DFT results

At the optB88-vdW//r2SCAN+rVV10 level, the reaction O-H* + Hf(NMe2)4 → O-Hf(NMe2)3* + HNMe2 (Hf(NMe2)4 = tetrakis(dimethylamido)hafnium) at a full inhibitor layer of 1,3-dimethylimidazol-2-ylidene (bound by IMe + H* → C5H9N2*; 0.7 per nm²) on a-SiO$_2$ with a surface OH coverage of 4.1 per nm² (A = 1.45 nm² per cell) (remark: not checked against measurements; one patch of a glass that a learned potential made; the slab has a lower form) shows a reaction energy (from the separated reactants to the adsorbed products) of -2.35 eV and a reaction energy (from the separated reactants to the separated products) of -2.10 eV.